compound	symmetry	system	functional	result
Ca2AgAl7	P-4m2	-	DFT (r2SCAN)	near-Fermi-level density of states (DOS, window half-width ≈ 0.2 eV) 0.177 states/eV per atom
HfAgGa	P-6m2	at the lattice parameters of HfAgSi	DFT (LDA)	near-Fermi-level density of states (DOS, window half-width ≈ 0.2 eV) 0.501 states/eV per atom; average vF 5.043 10⁵ m/s
InGa2N2As	Imm2	-	r²SCAN+D4	near-Fermi-level density of states (DOS, window half-width ≈ 0.2 eV) 0.104 states/eV per atom
zirconium monosulfide	P-62m	-	DFT-PBEsol	near-Fermi-level density of states (DOS, window half-width ≈ 0.2 eV) 0.332 states/eV per atom